First-principles data

At the r²SCAN level, the (100) surface of Ta3TiC4 in I4/mmm (11.0 Å film) shows a surface formation energy of 1.77 J/m^2.
According to GGA-PBEsol, a neutral Sb antisite on the Pd site (Sb_Pd) in Pd₃NiSb₈ in R-3, No. 148 (periodic cell with 24 atoms) has an electronic density of states near the Fermi level (within about 0.4 eV) of 0.398 states/eV per atom.
According to r2SCAN+SOC, the (11-20) CaPtAl₂ surface in R3m, No. 160 (6.5 Å slab) has an electronic density of states near the Fermi level (within about 0.2 eV) of 0.567 states/eV per atom.
At the HSE level, ZrPd₃Hg₄ in I4/mmm, No. 139 (remark: doubtful: it includes the strain energy of another functional's geometry) shows a formation energy per atom of -0.18 eV/atom.